Simulation summary

HSE06 predicts that PdPbF6 [R-3] (remark: doubtful: it relaxed to a cell whose proportions differ from the given one's by over 8%) has a ΔE_f of -1.81 eV atom⁻¹.
r2SCAN+rVV10 gives HfZrSe₃Te [P3m1, #156] a ΔE_f of -1.41 eV atom⁻¹.